With r2SCAN meta-GGA, we obtain for an N dangling bond (backed by two Si) near the interface of Si3N4 on the polar faces of Al0.25Ga0.75N (2.7 Å into the amorphous Si3N4 from interface 1, the metal face, (0001), of Al0.25Ga0.75N against Si3N4, total charge +1, reaction: among the atoms of N-H + H on an anion, a step that breaks Al-H, N-H and N-H and forms H-H and N-H) (remark: one path at one site in one model; a more direct path may be much lower; not checked against measurements) a transition state energy (ETS) with respect to the isolated neutral DB, gaseous H2 and a hole at the Al0.25Ga0.75N valence band edge of -1.20 eV.